{"compound": "(110) IrYCa surface", "space_group": "F-43m, No. 216", "system": "7.1 Å film", "method": "optB86b-vdW", "electron affinity χ [eV]": 3.3}
{"compound": "Sr2AuZn4Sn3", "space_group": "C222", "system": "Cd substituting for Zn (site 2 of 3), 1 in 12", "method": "HSE", "substitution energy E_sub [eV]": 0.1}